Computed values

Calculations on CuCoCrF6 [P-31c, trigonal] with r2SCAN+U shifted to the HSE06 gap yield an ordinary index n_o at 589 nm (E ⊥ c) of 2.15 and a refractive index for 589 nm light polarised parallel to the c-axis of 2.19. With r2SCAN+rVV10 shifted to the HSE06 gap, we obtain for Ca3Cu2O4Br2 [I4/mmm, tetragonal] an ordinary index n_o at 589 nm (E ⊥ c) of 2.43 and a refractive index for 589 nm light polarised parallel to the c-axis of 1.92.